Calculated properties

At the optB88-vdW//rev-vdW-DF2 level, SiOCH(CH3)2 adsorbed on Ti5Si3(0001) exposing both Si and Ti atoms (remark: the same calculation in rev-vdW-DF2 missed its lab check; the program warned about an electronic state) shows a formation energy with CH4(g), H2O(g), SiH4(g) and H2(g) as reference species of 0.11 eV.